| Crystal | Symmetry | Theory | Result |
|---|---|---|---|
| rhombohedral ordered Mg₀.₅Zn₀.₅Se | R3m | DFT (PBEsol) | elastic Debye temperature θD 250.4 K |
| monoclinic B₂NP | Cm | DFT-LDA | volume per atom 9.5 Å³ per atom |